First-principles data

* tetragonal CuRh2O4 in I41/amd, neutral V_Rh defect, Rh-rich conditions: DFT (r2SCAN) E_form 1.90 eV
* CuAl2-type Fe2B, dilute N_B defect: DFT (r2SCAN) ΔH_soln (at solute saturation) 3.39 eV, volume change ΔV 0.1 Å³ per solute atom
* monoclinic ZrO2 in P21/c, N_O–F_i complex: hybrid DFT (HSE06) (remark: N_O–F_i(+4) can rearrange into a lower defect; the host may rearrange around N_O–F_i(+4); N_O–F_i can rearrange into a lower defect; the host may rearrange around F_i(0); F_i can rearrange into a lower defect) E_bind for N_O[4+] + F_i[0] -> (N_O–F_i)[4+] (> 0 is attractive) 1.88 eV
* luzonite-type InGa3P4 in P-43m, Ga_i defect, at the allowed chemical potentials that minimize its formation energy: r²SCAN with HSE06 band edges (remark: further charges may be stable) formation energy (charge +3, Fermi level at VBM) 1.47 eV, formation energy (charge +2, Fermi level at VBM) 1.88 eV, formation energy (charge +1, Fermi level at VBM) 2.32 eV, formation energy (charge 0, Fermi level at VBM) 4.35 eV
* zinc-blende BeTe, V_Te defect: r²SCAN with HSE06 band edges (remark: further charges may be stable) zero-phonon line (ZPL) for hole capture at q = 0 1.42 eV, Franck–Condon shift for hole capture at charge 0 0.66 eV, avg. phonon energy (h⁺ capture at q = 0) 36 meV, Huang–Rhys factor (lower bound) for hole capture in the 0 charge state 18.2, classical activation barrier to radiationless hole capture at a centre of charge 0 0.22 eV, luminescence band maximum for radiative capture of a hole by the defect with charge 0 0.76 eV
* monoclinic YIn3S6 in P21/m, In_S defect, atomic position 2e: 0.1, 0.25, 0.45: hybrid DFT (HSE06) (remark: further charges may be stable; From another starting structure this defect rearranged the whole cell, so a lower form exists, its energies are upper limits, and its levels may be wrong) transition level (3+/+) above Ev 1.48 eV, transition level (3+/+) below Ec 0.49 eV, donor level (+/0) above Ev 1.60 eV, donor level (+/0) below Ec 0.37 eV, acceptor level (0/-) above Ev 1.67 eV, acceptor level (0/-) below Ec 0.31 eV
* orthorhombic HgCd2Te3 in Cmc21, electron self-trapping: r²SCAN+rVV10 (remark: no self-trapped carrier was found) EST 0.00 eV
* CrNb3S6 in P6322, (0001) surface, ending in Cr over 3 S and, on the other side, ending in 3 S over 3 Nb: DFT (r2SCAN) average surface formation energy 0.83 J/m2, average of the principal surface stresses (mean of both faces, tension positive) -0.5 N/m
* ordered ferroelectric HfZrO4, Cr_i migration, charge state 0, unpaired electrons: 2: DFT (r2SCAN) (remark: If the spin changes on the way, to 4 unpaired electrons, the barrier in r2SCAN could be as low as 1.94 eV; If the spin changes on the way, to 4 unpaired electrons, the barrier in HSE06 could be as low as 1.79 eV) migration energy barrier along the [1 0 0] direction 2.47 eV, upper bound on the migration barrier in the (0 1 0) plane 2.57 eV, upper limit of the migration energy for three-dimensional diffusion 3.56 eV
* cation-ordered wurtzite Zn3WN4, Zn_W defect: r²SCAN with HSE06 band edges double donor level (2+/+) above Ev 1.51 eV, double donor level (2+/+) below Ec 2.33 eV, triple acceptor level (2-/3-) above Ev 2.34 eV, triple acceptor level (2-/3-) below Ec 1.51 eV, transition level (3-/4-) above Ev 2.88 eV, transition level (3-/4-) below Ec 0.97 eV
* CaFe2O4-type CaCo2O4: r²SCAN with HSE06 band edges (remark: only lower bounds) p-type doping limit above the VBM -0.96 eV, depth of the n-type pinning level below EC 0.95 eV
* rhombohedral KBiS2 in R-3m, Ni_Bi defect, at the allowed chemical potentials that minimize its formation energy: r²SCAN+rVV10 with HSE06 band edges (remark: further charges may be stable) formation energy (charge -3, Fermi level at VBM) 6.96 eV
* monoclinic Hf2TeS6 in C2/m, Ni_Hf defect: r²SCAN+rVV10 with HSE06 band edges unpaired electron number in the q = 0 state 0.00, unpaired electron number in the q = -1 state 1, unpaired electron number in the q = -2 state 2
* Aurivillius-phase SrBi2Nb2O9 in Cmc21, La_Sr defect, at the allowed chemical potentials that minimize its formation energy: r²SCAN with HSE06 band edges (remark: further charges may be stable) defect formation enthalpy with the Fermi energy at midgap -1.07 eV
* tetragonal Ge3O4 in P42/mbc, V_O defect, 8g site at (0.33, 0.83, 0.25): hybrid DFT (HSE06) (remark: further charges may be stable) double acceptor level (-/2-) above Ev 2.27 eV, double acceptor level (-/2-) below Ec 0.90 eV
* tetragonal Fe7Al in I4/mmm, Si at infinite dilution: DFT (r2SCAN) (remark: it replaces Al) ΔH_soln (at solute saturation) 0.06 eV, volume change ΔV -2.5 Å³ per solute atom, magnetic moment m of the solute -0.1 μB